- orthorhombic ClScSe (Pmmn): r2SCAN+D3(BJ) (remark: doubtful) orientationally averaged effective hole mass (harmonic average) 0.566 m₀
- Sc3BiSe4Cl4 (Cm): DFT (LDA) orientationally averaged effective hole mass (harmonic average) 2.179 m₀